First-principles data

- Pb4SnSTe4 (Cm, monoclinic), (010) surface, 9.1 Å thick: DFT-PBEsol calculated band gap 0.81 eV
- MnPdNiGa (I-4m2), (100) surface, 7.6 Å film: DFT-HSE06 calculated band gap 0.00 eV
- iron arsenide FeAs4 (C2/m, monoclinic), (010) surface, 11.2 Å thick: DFT-HSE06 calculated band gap 0.46 eV
- intermetallic Ru2CuAl3 (Pmma, orthorhombic), (100) surface, 10.4 Å thick: HSE12s calculated band gap 0.00 eV